Relaxed structures from a DFT study of Re on Ga's site in GaP (F-43m)

They can include metastable forms and reference structures, such as a clean host or a free molecule. Learned potentials proposed many of the starting structures, and made any amorphous part.

A periodic cell (Ga127P128Re, charge +1, net moment 1 μB), relaxed in r2SCAN:
256
Lattice="-10.9039 10.9039 10.9039 10.9039 -10.9039 10.9039 10.9039 10.9039 -10.9039" pbc="T T T"
Ga 10.882 8.167 -8.166
Ga 8.166 10.882 -8.166
P 6.812 6.813 -6.813
P 12.267 6.819 -6.815
P 9.539 9.539 -6.805
P 6.819 12.268 -6.815
Ga 10.898 5.452 -5.45
Ga 5.452 10.898 -5.451
Ga 5.448 5.449 -5.45
Ga 8.17 8.171 -5.444
P 6.812 4.087 -4.087
P 12.266 4.091 -4.091
P 4.086 6.812 -4.087
P 9.539 6.814 -4.085
P 6.813 9.539 -4.085
P 4.091 12.267 -4.091
Ga 10.902 2.727 -2.727
Ga 16.347 2.733 -2.732
Ga 8.175 5.448 -2.723
Ga 13.627 5.454 -2.726
Ga 5.448 8.175 -2.723
Ga 10.902 8.177 -2.722
Ga 2.727 10.903 -2.727
Ga 8.177 10.902 -2.722
Ga 5.454 13.627 -2.726
Ga 2.732 16.347 -2.732
P 6.817 1.363 -1.364
P 12.265 1.364 -1.364
P 4.078 4.079 -1.367
P 9.541 4.089 -1.363
P 14.99 4.089 -1.363
P 1.362 6.818 -1.364
P 6.809 6.809 -1.362
P 12.266 6.815 -1.362
P 4.088 9.541 -1.363
P 9.538 9.539 -1.361
P 1.363 12.266 -1.364
P 6.814 12.267 -1.362
P 4.089 14.99 -1.363
Re -0.001 0 0
Ga 5.463 0 0
Ga 10.903 0 0
Ga 16.344 0 0
Ga 2.737 2.737 0.033
Ga 8.18 2.726 0.001
Ga 13.626 2.726 0
Ga 5.447 5.448 0.006
Ga -0.001 5.463 0
Ga 10.903 5.452 0
Ga 2.725 8.181 0.001
Ga 8.174 8.175 0.001
Ga -0.001 10.904 0
Ga 5.451 10.904 0
Ga 2.725 13.627 0
Ga -0.001 16.344 0
P 1.321 -1.322 1.333
P -1.322 1.322 1.333
P 6.817 -1.363 1.364
P 12.265 -1.364 1.364
P 17.708 -1.362 1.365
P 4.098 1.362 1.365
P 9.541 1.364 1.364
P 14.989 1.363 1.364
P 1.362 4.099 1.365
P 6.817 4.089 1.363
P 12.266 4.089 1.363
P -1.363 6.818 1.364
P 4.089 6.817 1.363
P 9.54 6.815 1.362
P 1.363 9.542 1.364
P 6.814 9.541 1.362
P -1.364 12.266 1.364
P 4.088 12.266 1.363
P 1.362 14.99 1.364
P -1.363 17.709 1.365
Ga 5.453 -2.721 2.726
Ga 10.902 -2.727 2.727
Ga 16.347 -2.733 2.732
Ga 2.736 0.021 2.738
Ga 8.181 0.001 2.727
Ga 13.626 -0.002 2.727
Ga 0.02 2.737 2.738
Ga 5.46 2.733 2.732
Ga 10.904 2.727 2.727
Ga 16.354 2.721 2.726
Ga 13.632 5.448 2.723
Ga -2.721 5.454 2.726
Ga 2.732 5.46 2.732
Ga 8.18 5.454 2.726
Ga 0.001 8.181 2.728
Ga 5.454 8.18 2.726
Ga 10.905 8.177 2.722
Ga -2.728 10.903 2.727
Ga 2.727 10.905 2.727
Ga 8.177 10.905 2.722
Ga -0.002 13.627 2.728
Ga 5.448 13.632 2.723
Ga -2.733 16.347 2.732
Ga 2.72 16.354 2.726
P 6.812 -4.087 4.088
P 12.266 -4.091 4.091
P 4.083 -1.364 4.089
P 9.541 -1.363 4.089
P 14.99 -1.364 4.091
P 1.364 1.365 4.099
P 6.816 1.364 4.091
P 12.266 1.363 4.089
P -1.365 4.084 4.089
P 4.091 4.091 4.091
P 9.541 4.091 4.091
P 14.995 4.087 4.088
P -4.088 6.812 4.088
P 1.363 6.817 4.091
P 6.815 6.816 4.089
P 12.268 6.814 4.086
P -1.364 9.542 4.089
P 4.091 9.541 4.091
P 9.541 9.541 4.084
P -4.092 12.267 4.091
P 1.362 12.266 4.089
P 6.813 12.268 4.086
P -1.364 14.991 4.091
P 4.086 14.995 4.088
Ga 5.448 -5.449 5.45
Ga 8.175 -2.723 5.45
Ga 13.631 2.723 5.45
Ga -5.449 5.449 5.45
Ga -2.724 8.176 5.45
Ga 8.18 8.18 5.446
Ga 2.723 13.632 5.45
Ga 10.898 -5.452 5.451
Ga 2.723 -2.724 5.458
Ga 13.627 -2.728 5.454
Ga -0.001 0 5.462
Ga 5.451 0.006 5.453
Ga 10.903 0 5.452
Ga -2.724 2.724 5.458
Ga 2.732 2.733 5.46
Ga 8.18 2.728 5.454
Ga 0.005 5.452 5.453
Ga 5.455 5.455 5.454
Ga 10.909 5.452 5.451
Ga 2.727 8.18 5.454
Ga -0.001 10.904 5.452
Ga 5.452 10.91 5.451
Ga -2.729 13.627 5.454
P 6.812 -6.813 6.814
P 4.087 -4.088 6.815
P 9.54 -4.087 6.813
P 1.362 -1.362 6.82
P 6.812 -1.363 6.813
P 12.266 -1.362 6.815
P -1.363 1.362 6.82
P 4.09 1.365 6.818
P 9.54 1.362 6.815
P -4.088 4.088 6.815
P 1.364 4.09 6.818
P 6.816 4.092 6.816
P 12.267 4.087 6.813
P -6.813 6.813 6.814
P -1.363 6.812 6.813
P 4.091 6.817 6.816
P 9.539 6.819 6.815
P -4.088 9.54 6.813
P 1.362 9.541 6.815
P 6.819 9.54 6.815
P -1.363 12.267 6.815
P 4.086 12.268 6.813
Ga 10.882 -8.167 8.166
Ga 13.624 -5.45 8.178
Ga 8.171 -5.444 8.172
Ga 5.449 -2.724 8.178
Ga 10.902 -2.723 8.177
Ga 2.726 0.002 8.182
Ga 8.176 0.001 8.177
Ga 0.001 2.727 8.182
Ga 5.455 2.728 8.181
Ga 10.905 2.723 8.177
Ga -2.724 5.45 8.178
Ga 2.728 5.455 8.181
Ga 8.183 5.45 8.178
Ga -5.444 8.171 8.172
Ga 0 8.177 8.177
Ga 5.45 8.183 8.178
Ga 10.924 8.167 8.166
Ga -8.167 10.882 8.166
Ga -2.723 10.902 8.177
Ga 2.722 10.905 8.177
Ga 8.166 10.925 8.166
Ga -5.451 13.624 8.178
P 9.541 -6.805 9.539
P 6.814 -4.087 9.541
P 4.089 -1.363 9.542
P 9.539 -1.362 9.54
P 1.364 1.365 9.543
P 6.815 1.362 9.541
P -1.363 4.089 9.542
P 4.094 4.094 9.542
P 9.541 4.086 9.54
P -4.087 6.814 9.541
P 1.362 6.815 9.541
P 6.825 6.825 9.536
P 12.265 6.805 9.539
P -6.805 9.542 9.539
P -1.363 9.54 9.54
P 4.085 9.541 9.54
P 6.804 12.266 9.539
P 9.582 9.582 9.571
Ga 8.166 -8.167 10.872
Ga 5.456 -5.456 10.899
Ga 2.728 -2.729 10.903
Ga 8.177 -2.723 10.904
Ga -0.001 0 10.904
Ga 5.452 0 10.904
Ga -2.73 2.729 10.903
Ga 2.728 2.729 10.905
Ga 8.177 2.723 10.904
Ga -5.457 5.456 10.899
Ga -0.001 5.452 10.904
Ga 5.456 5.456 10.909
Ga -8.167 8.166 10.872
Ga -2.724 8.178 10.904
Ga 2.722 8.178 10.904
Ga 8.166 8.166 10.936
P 6.825 -6.825 12.272
P 4.094 -4.095 12.266
P 1.364 -1.365 12.265
P 6.815 -1.362 12.267
P -1.365 1.365 12.265
P 4.089 1.363 12.266
P -4.095 4.094 12.266
P 1.362 4.089 12.266
P 6.814 4.087 12.267
P -6.826 6.825 12.272
P -1.363 6.815 12.267
P 4.086 6.814 12.267
Ga 5.455 -2.728 13.627
Ga 2.726 -0.002 13.626
Ga -0.002 2.727 13.626
Ga 5.449 2.724 13.63
Ga 2.723 5.45 13.63
Ga -2.729 5.455 13.627
P 4.09 -1.365 14.99
P 1.362 1.362 14.988
P -1.365 4.09 14.99
P 4.087 4.088 14.993
Ga 2.732 -2.733 16.348
Ga -0.001 0 16.346
Ga -2.734 2.733 16.348
Ga 2.723 2.724 16.35
Ga 5.451 -0.006 16.355
P 1.364 -1.365 17.709
P -1.365 1.365 17.709
P 4.083 1.364 17.719
P 1.363 4.084 17.719
P 1.321 1.322 20.474

A periodic cell (Ga127P128Re), relaxed in r2SCAN:
256
Lattice="-10.9039 10.9039 10.9039 10.9039 -10.9039 10.9039 10.9039 10.9039 -10.9039" pbc="T T T"
Ga 10.897 8.18 -8.18
Ga 8.179 10.898 -8.18
P 6.813 6.815 -6.814
P 12.266 6.818 -6.818
P 9.539 9.54 -6.812
P 6.817 12.267 -6.818
Ga 5.451 5.452 -5.451
Ga 10.901 5.454 -5.453
Ga 8.176 8.177 -5.451
Ga 5.453 10.902 -5.453
P 6.813 4.088 -4.088
P 12.265 4.091 -4.09
P 4.087 6.814 -4.088
P 9.539 6.814 -4.088
P 6.813 9.54 -4.088
P 4.09 12.266 -4.09
Ga 5.45 2.725 -2.724
Ga 10.903 2.727 -2.726
Ga 16.354 2.727 -2.726
Ga 2.724 5.452 -2.724
Ga 8.176 5.451 -2.725
Ga 13.628 5.453 -2.726
Ga 5.45 8.177 -2.725
Ga 10.903 8.178 -2.726
Ga 2.726 10.904 -2.726
Ga 8.177 10.904 -2.726
Ga 5.452 13.629 -2.726
Ga 2.725 16.355 -2.726
P 6.814 1.363 -1.362
P 12.266 1.363 -1.363
P 17.715 1.364 -1.363
P 4.084 4.085 -1.363
P 9.54 4.089 -1.362
P 14.991 4.09 -1.363
P 1.361 6.815 -1.362
P 6.812 6.813 -1.362
P 12.265 6.815 -1.362
P 4.088 9.541 -1.362
P 9.539 9.54 -1.362
P 1.362 12.267 -1.363
P 6.814 12.267 -1.362
P 4.088 14.992 -1.363
P 1.363 17.716 -1.363
P 1.321 1.323 -1.322
Re -0.001 0 0
Ga 5.45 0 0
Ga 10.903 0 0.001
Ga 16.355 0 0.001
Ga 2.722 2.724 0.006
Ga 8.177 2.726 0.001
Ga 13.629 2.726 0
Ga -0.001 5.452 0
Ga 5.449 5.45 0.002
Ga 10.903 5.452 0
Ga 2.725 8.178 0.001
Ga 8.176 8.177 0.001
Ga -0.001 10.904 0
Ga 5.451 10.904 0
Ga 2.725 13.63 0
Ga -0.001 16.356 0
P 1.321 -1.322 1.323
P -1.324 1.323 1.323
P 6.814 -1.363 1.363
P 12.266 -1.363 1.364
P 17.715 -1.364 1.364
P 4.091 1.364 1.364
P 9.54 1.363 1.364
P 14.991 1.363 1.363
P 1.363 4.092 1.364
P 6.814 4.089 1.364
P 12.266 4.089 1.363
P -1.364 6.815 1.363
P 4.088 6.816 1.364
P 9.54 6.815 1.363
P 1.362 9.541 1.364
P 6.814 9.541 1.363
P -1.365 12.267 1.364
P 4.088 12.267 1.363
P 1.361 14.993 1.363
P -1.365 17.716 1.364
Ga 5.45 -2.725 2.725
Ga 10.903 -2.727 2.727
Ga 16.354 -2.727 2.727
Ga 2.723 0.006 2.724
Ga 8.177 0 2.727
Ga 13.629 0 2.727
Ga 0.005 2.724 2.724
Ga 5.452 2.727 2.727
Ga 10.903 2.727 2.727
Ga 16.355 2.725 2.725
Ga -2.726 5.452 2.725
Ga 2.725 5.453 2.727
Ga 8.177 5.453 2.727
Ga 13.629 5.451 2.726
Ga -0.001 8.178 2.727
Ga 5.452 8.178 2.727
Ga 10.903 8.178 2.727
Ga -2.728 10.904 2.727
Ga 2.726 10.904 2.727
Ga 8.177 10.904 2.727
Ga -0.001 13.63 2.727
Ga 5.45 13.63 2.726
Ga -2.728 16.355 2.727
Ga 2.724 16.356 2.725
P 6.813 -4.088 4.089
P 12.265 -4.091 4.091
P 4.084 -1.363 4.086
P 9.54 -1.363 4.089
P 14.991 -1.364 4.09
P 1.363 1.364 4.092
P 6.814 1.364 4.09
P 12.266 1.363 4.089
P -1.364 4.085 4.086
P 4.088 4.089 4.09
P 9.54 4.091 4.091
P 14.993 4.088 4.089
P -4.089 6.814 4.089
P 1.363 6.816 4.09
P 6.814 6.816 4.091
P 12.266 6.814 4.089
P -1.364 9.541 4.089
P 4.09 9.541 4.091
P 9.54 9.541 4.089
P -4.092 12.266 4.091
P 1.362 12.267 4.089
P 6.813 12.268 4.089
P -1.365 14.992 4.09
P 4.087 14.994 4.089
Ga 5.451 -5.452 5.452
Ga 10.901 -5.454 5.454
Ga 2.724 -2.725 5.452
Ga 8.176 -2.725 5.451
Ga 13.628 -2.727 5.453
Ga -0.001 0 5.452
Ga 5.449 0.002 5.451
Ga 10.903 0 5.452
Ga -2.726 2.725 5.452
Ga 2.725 2.727 5.453
Ga 8.177 2.726 5.453
Ga 13.629 2.725 5.451
Ga -5.453 5.452 5.452
Ga 0.001 5.45 5.451
Ga 5.451 5.452 5.453
Ga 10.904 5.454 5.454
Ga -2.727 8.177 5.451
Ga 2.725 8.178 5.453
Ga 8.178 8.179 5.453
Ga -5.455 10.902 5.454
Ga -0.001 10.904 5.452
Ga 5.453 10.906 5.454
Ga -2.728 13.629 5.453
Ga 2.724 13.63 5.451
P 6.813 -6.815 6.815
P 12.266 -6.818 6.819
P 4.087 -4.088 6.814
P 9.539 -4.088 6.815
P 1.361 -1.363 6.816
P 6.812 -1.363 6.814
P 12.265 -1.363 6.816
P -1.364 1.363 6.816
P 4.088 1.364 6.816
P 9.54 1.363 6.816
P -4.089 4.088 6.814
P 1.363 4.089 6.816
P 6.814 4.09 6.816
P 12.266 4.088 6.815
P -6.816 6.815 6.815
P -1.364 6.813 6.814
P 4.089 6.816 6.816
P 9.54 6.818 6.819
P -4.089 9.54 6.815
P 1.362 9.541 6.816
P 6.817 9.541 6.819
P -6.82 12.267 6.819
P -1.364 12.267 6.816
P 4.087 12.268 6.815
Ga 10.897 -8.18 8.181
Ga 8.176 -5.451 8.178
Ga 5.45 -2.725 8.178
Ga 10.903 -2.726 8.178
Ga 2.725 0 8.178
Ga 8.176 0 8.178
Ga -0.001 2.726 8.178
Ga 5.452 2.726 8.179
Ga 10.903 2.726 8.178
Ga -2.727 5.451 8.178
Ga 2.725 5.453 8.179
Ga 8.178 5.452 8.179
Ga -5.452 8.177 8.178
Ga -0.001 8.177 8.178
Ga 5.451 8.179 8.179
Ga 10.909 8.18 8.181
Ga -8.181 10.898 8.181
Ga -2.727 10.904 8.178
Ga 2.725 10.904 8.178
Ga 8.179 10.91 8.181
P 9.539 -6.812 9.54
P 6.813 -4.088 9.541
P 4.088 -1.363 9.541
P 9.539 -1.363 9.541
P 1.362 1.363 9.541
P 6.814 1.363 9.542
P -1.364 4.089 9.541
P 4.09 4.091 9.542
P 9.54 4.089 9.542
P -4.089 6.814 9.541
P 1.362 6.815 9.542
P 6.817 6.818 9.541
P -6.813 9.54 9.54
P -1.364 9.54 9.541
P 4.088 9.541 9.542
P 9.58 9.581 9.582
Ga 8.179 -8.18 10.898
Ga 5.453 -5.454 10.903
Ga 2.726 -2.727 10.904
Ga 8.177 -2.726 10.904
Ga -0.001 0 10.904
Ga 5.451 0 10.904
Ga -2.728 2.727 10.904
Ga 2.726 2.727 10.904
Ga 8.177 2.726 10.905
Ga -5.455 5.454 10.903
Ga -0.001 5.452 10.904
Ga 5.453 5.454 10.906
Ga -8.181 8.18 10.898
Ga -2.727 8.178 10.904
Ga 2.725 8.178 10.904
Ga 8.179 8.18 10.91
P 6.817 -6.818 12.267
P 4.09 -4.091 12.267
P 1.362 -1.363 12.267
P 6.814 -1.363 12.267
P -1.365 1.363 12.267
P 4.088 1.363 12.267
P -4.092 4.091 12.267
P 1.362 4.089 12.267
P 6.813 4.088 12.268
P -6.82 6.818 12.267
P -1.364 6.815 12.267
P 4.087 6.814 12.268
Ga 5.452 -2.727 13.63
Ga 2.725 0 13.63
Ga -0.001 2.726 13.63
Ga 5.45 2.725 13.631
Ga -2.728 5.453 13.63
Ga 2.724 5.451 13.631
P 4.088 -1.364 14.993
P 1.361 1.363 14.993
P -1.365 4.089 14.993
P 4.087 4.088 14.994
Ga 2.725 -2.727 16.355
Ga -0.001 0 16.357
Ga -2.728 2.727 16.355
Ga 2.724 2.725 16.357
P 1.363 -1.364 17.716
P -1.365 1.364 17.716

A periodic cell (Ga127P128Re, charge -1, net moment 1 μB), relaxed in r2SCAN:
256
Lattice="-10.9039 10.9039 10.9039 10.9039 -10.9039 10.9039 10.9039 10.9039 -10.9039" pbc="T T T"
P 12.173 9.592 -9.591
P 9.59 12.173 -9.59
Ga 10.915 8.186 -8.185
Ga 8.184 10.916 -8.184
P 6.817 6.818 -6.817
P 12.267 6.807 -6.806
P 9.538 9.539 -6.819
P 6.805 12.267 -6.806
Ga 5.456 5.456 -5.456
Ga 8.183 8.183 -5.457
Ga 13.629 8.173 -5.454
Ga 10.901 10.901 -5.464
Ga 8.173 13.629 -5.454
Ga 10.908 5.448 -5.448
Ga 5.447 10.909 -5.447
P 6.819 4.092 -4.092
P 12.267 4.083 -4.083
P 4.092 6.82 -4.092
P 9.542 6.815 -4.089
P 6.814 9.543 -4.089
P 4.082 12.268 -4.082
Ga 5.454 2.731 -2.731
Ga 10.904 2.722 -2.722
Ga 16.363 2.719 -2.719
Ga 13.632 5.45 -2.724
Ga 2.73 5.455 -2.73
Ga 8.181 5.455 -2.727
Ga 5.454 8.182 -2.727
Ga 10.905 8.179 -2.729
Ga 2.721 10.905 -2.722
Ga 8.178 10.906 -2.729
Ga 5.449 13.632 -2.724
Ga 2.719 16.364 -2.719
P 1.392 1.391 -1.392
P 6.813 1.364 -1.364
P 12.268 1.36 -1.36
P 17.724 1.362 -1.362
P 4.105 4.105 -1.368
P 9.54 4.088 -1.362
P 14.994 4.087 -1.362
P 1.363 6.813 -1.364
P 6.821 6.822 -1.363
P 12.267 6.815 -1.363
P 4.088 9.541 -1.362
P 9.542 9.543 -1.364
P 1.36 12.268 -1.36
P 6.814 12.267 -1.363
P 4.086 14.995 -1.362
P 1.361 17.725 -1.362
Re 0.057 0.059 -0.058
Ga 5.442 0.002 -0.002
Ga 10.903 0 0
Ga 16.367 -0.002 0.003
Ga 2.739 2.739 -0.009
Ga 8.175 2.726 0
Ga 13.633 2.725 0.003
Ga 19.108 2.697 0.017
Ga 0.002 5.442 -0.002
Ga 16.362 5.443 0.004
Ga 5.46 5.461 -0.002
Ga 10.904 5.452 0.001
Ga 2.726 8.175 0
Ga 8.181 8.182 0.001
Ga -0.001 10.903 0
Ga 5.451 10.904 0.001
Ga 2.724 13.633 0.003
Ga -0.003 16.368 0.003
Ga 5.443 16.363 0.004
P 6.809 -1.362 1.362
P 12.268 -1.361 1.361
P 17.723 -1.365 1.366
P 4.083 1.363 1.361
P 9.539 1.363 1.364
P 14.996 1.363 1.363
P 1.363 4.083 1.361
P 6.814 4.09 1.365
P 12.266 4.089 1.364
P 17.727 4.077 1.363
P -1.362 6.81 1.362
P 4.089 6.814 1.365
P 9.541 6.816 1.365
P 14.995 6.811 1.363
P 1.363 9.539 1.364
P 6.815 9.541 1.365
P -1.362 12.268 1.361
P 4.088 12.267 1.364
P 1.362 14.997 1.363
P -1.366 17.724 1.365
P 4.077 17.727 1.362
Ga 5.444 -2.726 2.726
Ga 10.903 -2.722 2.722
Ga 16.36 -2.72 2.721
Ga 2.697 -0.017 2.699
Ga 8.173 -0.001 2.725
Ga 13.632 0.002 2.725
Ga -0.017 2.697 2.699
Ga 5.444 2.72 2.721
Ga 10.902 2.727 2.728
Ga 16.357 2.726 2.731
Ga -2.726 5.445 2.726
Ga 2.72 5.444 2.721
Ga 8.176 5.452 2.728
Ga 13.628 5.453 2.729
Ga -0.002 8.173 2.725
Ga 5.451 8.177 2.728
Ga 10.902 8.179 2.731
Ga -2.722 10.903 2.722
Ga 2.727 10.902 2.728
Ga 8.178 10.903 2.731
Ga 0.002 13.633 2.725
Ga 5.452 13.628 2.729
Ga -2.721 16.361 2.721
Ga 2.725 16.358 2.731
P 6.812 -4.088 4.089
P 12.267 -4.082 4.082
P 4.077 -1.362 4.081
P 9.539 -1.362 4.088
P 14.993 -1.361 4.089
P 1.361 1.362 4.083
P 6.811 1.362 4.088
P 12.266 1.363 4.09
P -1.363 4.077 4.081
P 4.086 4.087 4.088
P 9.541 4.091 4.093
P 14.991 4.09 4.09
P -4.089 6.812 4.089
P 1.362 6.812 4.088
P 6.815 6.815 4.092
P 12.266 6.816 4.092
P -1.363 9.539 4.088
P 4.091 9.541 4.093
P 9.541 9.542 4.094
P -4.082 12.267 4.082
P 1.363 12.267 4.089
P 6.815 12.266 4.092
P -1.362 14.994 4.089
P 4.089 14.992 4.09
Ga 10.905 -5.444 5.444
Ga 13.631 -2.722 5.45
Ga 5.443 -0.004 5.445
Ga 2.719 2.719 5.444
Ga -0.004 5.443 5.445
Ga 5.448 5.449 5.45
Ga -5.444 10.906 5.443
Ga -2.723 13.631 5.449
Ga 5.454 -5.455 5.455
Ga 8.176 -2.727 5.453
Ga 10.902 0 5.452
Ga 8.174 2.724 5.451
Ga 13.627 2.728 5.455
Ga -5.455 5.454 5.455
Ga 10.9 5.459 5.461
Ga -2.727 8.176 5.452
Ga 2.724 8.175 5.451
Ga 8.177 8.178 5.459
Ga 0 10.903 5.452
Ga 5.458 10.9 5.461
Ga 2.728 13.628 5.454
P 6.816 -6.817 6.817
P 12.271 -6.799 6.799
P 4.09 -4.09 6.816
P 9.539 -4.09 6.814
P 1.362 -1.363 6.812
P 6.81 -1.363 6.813
P 12.265 -1.363 6.816
P -1.364 1.363 6.812
P 4.086 1.362 6.813
P 9.539 1.363 6.816
P -4.091 4.09 6.816
P 1.362 4.087 6.813
P 6.813 4.088 6.814
P 12.265 4.091 6.817
P -6.818 6.817 6.817
P -1.363 6.811 6.813
P 4.087 6.814 6.814
P 9.541 6.824 6.827
P -4.09 9.539 6.814
P 1.362 9.54 6.815
P 6.823 9.542 6.827
P -6.799 12.272 6.798
P -1.363 12.266 6.816
P 4.09 12.266 6.817
Ga 10.913 -8.165 8.165
Ga 8.183 -5.46 8.184
Ga 5.453 -2.729 8.18
Ga 10.903 -2.729 8.178
Ga 2.724 -0.003 8.175
Ga 8.175 -0.001 8.177
Ga -0.003 2.724 8.175
Ga 5.449 2.724 8.176
Ga 10.901 2.729 8.18
Ga 2.723 5.45 8.176
Ga -2.73 5.453 8.18
Ga 8.173 5.454 8.179
Ga -5.46 8.183 8.184
Ga -0.002 8.176 8.177
Ga 5.453 8.173 8.179
Ga 10.886 8.205 8.207
Ga -8.165 10.913 8.164
Ga -2.729 10.904 8.178
Ga 2.729 10.901 8.18
Ga 8.204 10.887 8.207
P 9.543 -6.821 9.541
P 6.815 -4.092 9.542
P 4.088 -1.364 9.541
P 9.54 -1.364 9.541
P 1.36 1.36 9.54
P 6.814 1.363 9.541
P -1.364 4.089 9.541
P 4.082 4.083 9.54
P 9.54 4.093 9.542
P -4.093 6.816 9.542
P 1.362 6.815 9.541
P 6.806 6.806 9.541
P -6.821 9.543 9.541
P -1.365 9.54 9.541
P 4.092 9.541 9.541
P 9.59 9.591 9.635
Ga 2.727 -2.728 10.905
Ga 8.178 -2.731 10.905
Ga -0.001 0 10.905
Ga 5.452 -0.001 10.904
Ga -2.728 2.727 10.905
Ga 2.722 2.722 10.903
Ga 8.178 2.729 10.902
Ga 5.447 5.448 10.899
Ga -0.002 5.452 10.904
Ga -8.207 8.205 10.921
Ga -2.731 8.179 10.905
Ga 2.728 8.179 10.902
Ga 8.184 8.185 10.892
P 1.363 -1.364 12.268
P 6.815 -1.365 12.266
P -1.364 1.363 12.269
P 4.088 1.362 12.267
P -4.093 4.091 12.267
P 1.361 4.088 12.267
P 6.815 4.09 12.265
P -1.365 6.816 12.267
P 4.089 6.815 12.265
Ga 5.451 -2.728 13.631
Ga 2.726 0 13.633
Ga -0.001 2.726 13.633
Ga 5.454 2.727 13.626
Ga -2.728 5.452 13.631
Ga 2.727 5.455 13.626
P 4.089 -1.365 14.994
P 1.363 1.364 14.994
P -1.365 4.09 14.994
P 4.092 4.092 14.988
Ga 2.72 -2.721 16.364
Ga 0.002 0.002 16.366
Ga -2.721 2.72 16.364
Ga 2.73 2.731 16.353
P 1.363 -1.361 17.725
P -1.361 1.363 17.725
